Computed values

crystal; symmetry; system; functional; remark; result
am-InGaZnO₄ with a surface OH concentration of 6.9 per nm²; -; "surface In atom (bonded to 4 O, and to C of the adsorbate; 1.3 Å below the adsorbate-free surface's top heavy atom) beside intact adsorbed MgCp2, θ = 0.86 nm⁻²"; r2SCAN on r2SCAN+rVV10 geometries; "one small patch, and a learned potential made the glass; the surface is metastable, as it has a lower form; partly dissociated, with a bond stretched by over 18%; a bond of the surface opens"; "ground-state Bader charge of In 1.80 e; Bader charge of In with the core hole (hole charge included) 2.16 e"
baddeleyite-type hafnium(IV) oxide; -; fluorine–hydrogen defect pair (Fᵢ–Hᵢ), charge +1, C1 symmetry, local vibrational mode: the highest of 3, mainly a stretch of O-H; DFT-r2SCAN; -; "harmonic frequency shift on replacing the defect's hydrogen with deuterium -971.3 cm⁻¹; H/D wavenumber ratio in the harmonic approximation on deuteration of the defect 1.375; ¹⁶O → ¹⁸O isotope shift of the harmonic frequency for an O atom 0.97 Å from the defect H atom -11.1 cm⁻¹"
wurtzite aluminium nitride; P6₃mc, No. 186; nickel interstitial defect; r2SCAN with HSE06 band edges; a lower state may be missing; "0–0 transition energy for electron capture starting from charge state +1 2.89 eV; relaxation energy for electron capture in charge state +1 0.83 eV; avg. phonon energy (e⁻ capture at q = +1) 73 meV; lower bound on the HR factor for electron capture at charge +1 11.4; classical barrier height Eb for radiationless electron capture at defect charge +1 1.26 eV; full width at half maximum of the emission band at 300 K for electron capture at charge +1 0.62 eV"
hydrolysis of the In–As bond in the InAs cluster model InCl₂(H₂O)-AsH₂ by H2O in aqueous solution; -; model with 3 extra explicit waters, bond hydrolysis in pure water; r2SCAN-D4/SMD//B3LYP-D4; "this method missed its lab check; the metal has fewer neighbors than in many solids, so may react far more easily than its film; the metal may hold too few waters; ωB97M-V's barriers on metals are below measured ones"; "largest free energy barrier at 25 °C measured from the reactants or any preceding minimum 73.1 kJ mol⁻¹; log10 of the pseudo-first-order Eyring rate constant per bond in s⁻¹ at 25 °C in pure water 0.0"
substitutional F at the O site in an amorphous Ta₂O₅ stack between TiN(001) electrodes with 5.2 extra O/nm²; -; interface #1, 2.0 Å from the electrode's outermost atomic layer, first shell of 1 Ta and 1 Ti, 8.6×10¹³/cm²; DFT-HSE06; one site in one model; "Bader charge transfer from defect to electrode, in electrons gained by the electrode 0.36; charge state of the F atom by Bader charge partitioning -0.78 e"
neutral loss of NCO on electron ionization of gaseous Mg(NCO)₂ (products: Mg(NCO)⁺ + NCO + 2 e⁻); -; -; PBE0-D3(BJ)//ωB97X-D3(BJ); not checked against measurements; thermochemical threshold Eth(0 K) 12.48 eV
Mn substituting for Rh at the Σ3 (112)[1-10] symmetric tilt grain boundary in CsCl-type RhAl; -; one solute atom per 0.87 nm²; DFT-r2SCAN; not checked against measurements; lowest segregation energy, referenced to a substitutional site in bulk RhAl (negative values favour segregation) -0.39 eV
F-terminated Si(100)-(2×1) (one F per dimer atom); -; etch step (*Si)2(*SiF)SiF + MeOH(g) → (*Si)2(*SiF)Si(OCH3) + HF(g) (MeOH replacing F), in-plane cell area of 1.18 nm²; r2SCAN+rVV10; its k-points omit Γ, so the gap may be too wide; "highest occupied orbital energy of the initial slab on the absolute vacuum scale -6.77 eV; slab LUMO energy vs. vacuum before the reaction step -5.34 eV; highest occupied orbital energy ε_HOMO of the slab relative to E_vac (post-step, any volatile product removed) -6.26 eV"
the reaction SiHCH2CHCH2* → CH2CHCH2* + SiH* on Si-terminated PtSi(011) (axes b < a < c); -; -; rev-vdW-DF2; not checked against measurements; reaction energy at infinite separation of the adsorbed species 0.27 eV
α-cristobalite SiO2(101) with 4.9 single silanols per nm²; -; "etch step (*O)3SnF + HF(g) → (*O)2SnF2···*OH (HF adding across the Sn-O back bond; Sn in place of the reacting Si atom), 1.63 nm² cell"; RPBE//r2SCAN+rVV10; not checked against measurements; product energy minus the sum of the isolated reactant energies -0.38 eV
bare Ru(0001); -; "reaction Ta(NMe2)5 → C10H29N5Ta* + H* (by C-H scission; Ta(NMe2)5 = pentakis(dimethylamido)tantalum), 1.01 nm² cell"; RPBE//r2SCAN+rVV10; r2SCAN+rVV10 missed its lab check on barriers; "activation energy Ea referenced to the adsorbed state 0.26 eV; apparent activation energy relative to the separated reactants 2.72 eV"
β-Si₃N₄ (0001) with surface densities of 6.0 nm⁻² for NH₂ and 6.0 nm⁻² for NH; -; "Hf atom (in ClH7HfN3Si; bonded to 3 N, and to 4 N of the surface) of the adsorbed product of the step Hf-N-H* + SiH2Cl2 → Hf-N-SiH2Cl* + HCl (earlier: HfCl4 binds at N-H and loses Cl as HCl, then NH3 replaces the grafted group's Cl with NH2, releasing HCl (three times)), θ = 0.67 nm⁻²"; r2SCAN ΔSCF on r2SCAN+rVV10 geometries; "not checked against measurements; the product may have lower forms; less sure for a transition metal in a compound"; "Hf 4f7/2 CLS relative to Hf coordinated to 4 Cl in an isolated HfCl₄ molecule -4.92 eV; initial-state contribution to the hafnium 4f7/2 chemical shift from hafnium with 4 bonded chlorine neighbours in HfCl₄ vapour -3.69 eV; screening contribution to the Hf 4f7/2 binding energy shift with respect to Hf bound to 4 Cl atoms in gaseous HfCl₄ -1.23 eV"
(110) MgF₂; -; ligand transfer F* + Si(CH3)4 → CH3* + SiF(CH3)3, which hands CH3 to a top Mg atom (originally bonded to 5 F), cell area 1.58 nm²; HSE06-D3(BJ)//r2SCAN+rVV10; "not checked against measurements; the ligand ends on another atom"; "ΔEr from isolated reactants to desorbed products 1.34 eV; product desorption energy 0.48 eV"
the gas-phase ligand exchange MoH2Cp2 + Al(C2H5)3 → MoH(C2H5)Cp2 + AlH(C2H5)2; -; -; ωB97X-D3(BJ); -; "ΔS‡(298 K, 1 bar) relative to separated reactants on the singlet surface -206.8 J/(mol K); ΔE_ZPE (singlet TS minus separated reactants) 6.1 kJ mol⁻¹"
wurtzite AlN co-doped with Zn (8.33% of cation sites) and Zr (8.33% of cation sites); -; (0001) epitaxial film, +1% biaxial strain, alloy modeled by one Al₄₀Zn₄Zr₄N₄₈ SQS; r2SCAN+rVV10; -; "volumetric mass density 3.738 g cm⁻³; effective polar phonon frequency normal to the c axis 614 cm⁻¹; effective polar phonon frequency for E ∥ c 517 cm⁻¹"
zinc-blende gallium monophosphide; -; silicon interstitial defect; DFT-r2SCAN; "the guest may have taken a host atom's site; this charge state isn't settled"; shortest Si–P bond length, q = +3 2.27 Å